Calculated properties

compound  space group  method  result
nickel manganese fluoride (NiMnF4)  #18  r2SCAN+U  magnetization M 0.00 Bohr magnetons per atom
europium bismuth arsenide (Eu2BiAs)  #166  r2SCAN  density ρ 7.70 g cm⁻³; decomposition energy ΔE_d (compound minus competing phases) 73 meV atom⁻¹; cohesive energy 3.51 eV atom⁻¹; total DOS at the Fermi energy 1.48 per eV per atom